1. CaPbS2 (space group I41/amd): QSGW with the vertex bandgap E$_g$ (QSGW + vertex) 2.45 eV, smallest direct gap in vertex-corrected quasiparticle self-consistent GW 2.48 eV
2. AgFeCO$_6$Se (space group #146): r²SCAN+U+rVV10 largest site-resolved magnetic moment 3.99 μB, μ$_{0M}$ 0.00 T, energetic preference for ferromagnetism over the lowest-lying alternative ordering -14 meV per magnetic atom
3. Mg$_4$Ge$_2$Te$_3$ (21-30) surface (space group #194): r²SCAN+rVV10 specific surface energy 0.6 J/m^2
4. IrZn (space group P-6m2), no spin: DFT-r2SCAN volume per atom 14 Å3/atom
5. Ca$_2$SrTe$_2$I$_2$ (space group #166), Sb substitutional on Te (SbTe): r²SCAN+rVV10, against HSE06's band edges E$_C$ − E$_D$ 2.50 eV, acceptor transition level relative to the valence band maximum 1.04 eV, trap depth of the deepest defect level, relative to the nearest band edge 1.04 eV, acceptor-related emission peak energy 1.52 eV, classical capture barrier height in the configuration coordinate diagram 1.36 eV
6. IrBaSi$_3$ (space group #107): DFT-r2SCAN volume per atom 19 Å3/atom
7. silver(II) fluoride (AgF$_2$) (space group #140): DFT-r2SCAN magnetization M 0.0 μ_B/atom
8. Li4MgZn3N4 (space group P-43m): DFT-r2SCAN volume per atom 10 Å3/atom